compound	space group	case	theory	remark	result
rhombohedral indium scandium zinc oxide InScZnO₄	R3m, No. 160	-	DFT-PBEsol	-	elastic Debye temperature θD 449.4 K
rhombohedral ordered CaMg₀.₅Zn₁.₅	R3̄m, No. 166	-	DFT-PBEsol	-	E_f -0.20 eV/atom
trigonal cadmium indium antimonide Cd₉InSb₂	P3̄m1, No. 164	-	DFT-PBEsol	-	bulk modulus B0 54 GPa
tetragonal magnesium silver selenide MgAg₂Se₄	I4₁/a, No. 88	-	DFT-PBEsol	-	elastic constant C44 16.18 GPa; maximum zone-centre vibrational frequency of the computational cell 248.2 cm-1; Poisson's ratio (Hill) 0.375; longitudinal sound speed in the polycrystalline material 3.526 km/s; speed of sound (shear waves, polycrystal) 1.575 km/s; elastic Debye temperature θD 189.7 K
orthorhombic InTeS	Cmcm, No. 63	under 1.5 GPa pressure	PET-OMAD-S (machine-learned potential)	without LO-TO splitting	highest optical phonon frequency at Γ 252 cm-1
Ti₃C₂Ge MAX phase	-	biaxial ε∥ = -0.8%, (0001) plane	DFT-PBEsol	-	mean atomic volume 11.9 Å3/atom
tetragonal SrLa₂Te₂F₄	I4/mmm, No. 139	-	DFT-r2SCAN	-	softest optical mode frequency at q = 0 (negative if unstable) 61.79 cm-1
trigonal barium cadmium oxide Ba₂CdO₃	P3̄m1, No. 164	-	DFT (LDA)	doubtful: it includes the strain energy of another functional's geometry	E_f -2.19 eV/atom